First-principles data

According to DFT-r2SCAN, Ca3Zn2Cd2 (Immm) has a Cd–neighbour distance averaged over the 2 closest atoms of 2.782 Å.

According to DFT-HSE06, the cadmium lead tantalum oxide CdPbTa2O7 (Imma) has a Cd–neighbour distance averaged over the 2 closest atoms of 2.133 Å.

According to DFT-r2SCAN, Sr2IrCdIn (Cm) has a Cd–neighbour distance averaged over the 2 closest atoms of 2.813 Å and an In–neighbour distance averaged over the 2 closest atoms of 2.770 Å.